{"formula": "surface reaction CH2NH_ads → CH2_ads + NH_ads over Ru(10-15)", "xc": "harmonic transition-state theory on rev-vdW-DF2", "remark": "this method missed its lab check on barriers", "log10(k1/s⁻¹), forward step, T = 200 °C": 1.3, "log10(k1/s⁻¹), forward step, T = 300 °C": 3.4, "log10(k1/s⁻¹), forward step, T = 400 °C": 4.9, "log10 kb (s⁻¹ per site, unit coverages) at 300 °C": -1.3, "log₁₀ of the surface reaction probability per collision from the gas phase at 300 °C": 0.0}
{"formula": "formation of ring-opened BBB* from cyclo[BBB]* on molybdenum (110)", "xc": "harmonic transition-state theory on optB88-vdW//rev-vdW-DF2", "remark": "the same calculation in rev-vdW-DF2 missed its lab check on barriers", "log10(k1/s⁻¹), forward step, T = 200 °C": 12.1, "log10(k1/s⁻¹), forward step, T = 300 °C": 12.3, "log10(k1/s⁻¹), forward step, T = 400 °C": 12.4, "log10 of the reverse rate constant in s⁻¹ at 300 °C": 4.3}